First-principles data

With DD-RSH-CAM, we obtain for interstitial F in galena (PbS) (Fm-3m) a nearest-neighbour F–Pb distance, charge state -1 of 2.46 Å.